DFT results

## TiV2Ru5Ge2 (I4/mmm)
DFT (r2SCAN) results
maximum on-site magnetic moment: 1.09 μ_B
μ_0M_s: 0.00 T
absolute spin polarisation at the Fermi level: 0.0 %
energy by which FM order is favored over the best competing order: -42 meV per magnetic atom